Task: estimate the DFT-PBEsol result for the V atom adsorbed on Si-terminated C40-VSi2(10-10) (surface atoms displaced to the lowest-energy structure found in the as-cut cell) (remark: not checked against measurements; its lowest form is Si vacancy plus Si adatom plus V adatom; uses lower magnetic states in which it wasn't relaxed; this form of the face wouldn't be stable in equilibrium).
Answer: effective formation energy (against the bulk, stoichiometric crystal at 300 °C) 0.72 eV

Task: estimate the DFT-PBEsol result for interstitial aluminum (Al_i) in Al2Y intermetallic (space group Fd-3m) (remark: not checked against measurements).
Answer: effective formation energy (stoichiometric crystal at 300 °C) 3.67 eV

Task: estimate the DFT-r2SCAN result for a niobium vacancy (V_Nb) in NbSi2 (niobium disilicide) (space group P6_222) (remark: this method missed its lab check on diffusion in compounds).
Answer: effective formation energy (stoichiometric crystal at 300 °C) 2.41 eV

Q: What does DFT-r2SCAN give for Si vacancy in CoSi (space group P213) (remark: this method missed its lab check on diffusion in compounds)?
A: The effective formation energy (stoichiometric crystal at 300 °C) is 1.37 eV.

Q: What does DFT-PBEsol give for the Al vacancy on Ca-terminated I4/mmm Al4Ca(001) (without reconstruction, thermodynamically most stable termination) (remark: not checked against measurements; this ideal face wouldn't be stable in equilibrium)?
A: The effective formation energy (against the bulk, stoichiometric crystal at 300 °C) is 1.07 eV.

Task: estimate the DFT-PBEsol result for the Al vacancy on Al-terminated D022 Al3V(101) (ideal cut, lowest-energy termination) (remark: not checked against measurements; a lower form of the defect may exist; this ideal face wouldn't be stable in equilibrium).
Answer: effective formation energy (against the bulk, stoichiometric crystal at 300 °C) 0.37 eV

Task: estimate the RPBE result for the Rh atom adsorbed on Si-terminated B20-RhSi(110) (without reconstruction, thermodynamically most stable termination) (remark: not checked against measurements; uses lower magnetic states in which it wasn't relaxed).
Answer: effective formation energy (against the bulk, stoichiometric crystal at 300 °C) 0.97 eV

Task: estimate the DFT-r2SCAN result for complex of one Si atom on an Zr site and one Zr vacancy in Zr2Si (dizirconium silicide) (space group I4/mcm) (remark: this method missed its lab check on diffusion in compounds; its lowest form is Si vacancy plus 2 × Si on Zr's site; uses lower magnetic states in which it wasn't relaxed).
Answer: effective formation energy (stoichiometric crystal at 300 °C) 5.71 eV

Task: estimate the DFT-PBEsol result for the Ni vacancy on Si-terminated fluorite NiSi2(111) (without reconstruction, thermodynamically most stable termination) (remark: not checked against measurements; which defect holds an off-stoichiometry is unsure; a lower form of the defect may exist; this ideal face wouldn't be stable in equilibrium).
Answer: effective formation energy (against the bulk, stoichiometric crystal at 300 °C) 0.91 eV

Task: estimate the RPBE result for the Ru adatom on Al/Ru-terminated Os2Al3-type Ru2Al3(112) (ideal cut, lowest-energy termination) (remark: not checked against measurements; uses lower magnetic states in which it wasn't relaxed; this ideal face wouldn't be stable in equilibrium).
Answer: effective formation energy (against the bulk, stoichiometric crystal at 300 °C) 0.95 eV

Task: estimate the DFT-PBEsol result for the Zr adatom on the Al/Zr-terminated (10-11) surface of P6/mmm Zr4Al3 (surface atoms displaced to the lowest-energy structure found in the as-cut cell) (remark: not checked against measurements; its lowest form is Zr on Al's site plus Al adatom).
Answer: effective formation energy (against the bulk, stoichiometric crystal at 300 °C) 0.97 eV

Task: estimate the DFT-r2SCAN result for Al-Mo divacancy in Al8Mo3 (space group C2/m) (cell with β = 101°) (remark: this method missed its lab check on diffusion in compounds; uses lower magnetic states in which it wasn't relaxed).
Answer: effective formation energy (stoichiometric crystal at 300 °C) 3.13 eV

Task: estimate the RPBE result for interstitial Al in Al6Re (space group Cmcm) (remark: not checked against measurements).
Answer: effective formation energy (stoichiometric crystal at 300 °C) 1.39 eV

Task: estimate the DFT-r2SCAN result for interstitial iridium (Ir_i) in IrSi (iridium monosilicide) (space group Pnma) (remark: not checked against measurements; the perfect crystal would probably distort at 0 K; the crystal distorts easily, so it may depend on the cell; may not be converged with the cell's size).
Answer: effective formation energy (stoichiometric crystal at 300 °C) 1.98 eV

Q: What does RPBE give for an adsorbed Al atom on P21/m AuAl(001) with Al termination (ideally truncated crystal, lowest-energy surface termination, cell angle beta of 92 degrees) (remark: not checked against measurements; its lowest form is Al on Au's site plus Au adatom; this ideal face wouldn't be stable in equilibrium)?
A: The effective formation energy (against the bulk, stoichiometric crystal at 300 °C) is -0.01 eV.

Task: estimate the DFT-r2SCAN result for the Pd adatom on the Fe2P-type Pd2Si(11-21) surface with mixed Pd/Si termination (surface atoms displaced to the lowest-energy structure found in the as-cut cell) (remark: not checked against measurements; the crystal distorts easily, so it may depend on the cell).
Answer: effective formation energy (against the bulk, stoichiometric crystal at 300 °C) 0.87 eV

Task: estimate the DFT-PBEsol result for interstitial silicon (Si_i) in LuSi (lutetium monosilicide) (space group Cmcm) (remark: not checked against measurements).
Answer: effective formation energy (stoichiometric crystal at 300 °C) 3.11 eV

Q: What does DFT-PBEsol give for the Ni vacancy on Ni/Si-terminated δ-Ni2Si(001) (without reconstruction, thermodynamically most stable termination) (remark: not checked against measurements; a lower form of the defect may exist; this ideal face wouldn't be stable in equilibrium)?
A: The effective formation energy (against the bulk, stoichiometric crystal at 300 °C) is 0.45 eV.

Task: estimate the DFT-PBEsol result for interstitial platinum (Pt_i) in PtAl intermetallic (space group P2_13) (remark: not checked against measurements).
Answer: effective formation energy (stoichiometric crystal at 300 °C) 4.14 eV

Q: What does DFT-PBEsol give for the Si vacancy on Si-terminated W5Si3-type W5Si3(110) (unreconstructed surface) (remark: not checked against measurements; another, rearranged cut of this plane is lower)?
A: The effective formation energy (against the bulk, stoichiometric crystal at 300 °C) is 0.43 eV.

Q: What does RPBE give for the Y adatom on Al/Y-terminated D019 Al3Y(10-10) (without reconstruction, thermodynamically most stable termination) (remark: not checked against measurements)?
A: The effective formation energy (against the bulk, stoichiometric crystal at 300 °C) is 1.46 eV.

Task: estimate the RPBE result for complex of one La atom on an Al site and one Al vacancy in Al2La intermetallic (space group Fd-3m) (remark: the same calculation in r2SCAN missed its lab check on diffusion in compounds).
Answer: effective formation energy (stoichiometric crystal at 300 °C) 2.38 eV

Task: estimate the DFT-PBEsol result for adsorbed atomic Li on Al/Li-terminated Al3Li(111) (L1_2 structure) (surface atoms displaced to the lowest-energy structure found in the as-cut cell) (remark: not checked against measurements; this form of the face wouldn't be stable in equilibrium).
Answer: effective formation energy (against the bulk, stoichiometric crystal at 300 °C) 0.11 eV

Q: What does RPBE give for complex of one Lu atom on an Al site and one Al vacancy in Al3Lu intermetallic (space group Pm-3m) (remark: the same calculation in r2SCAN missed its lab check on diffusion in compounds)?
A: The effective formation energy (stoichiometric crystal at 300 °C) is 2.86 eV.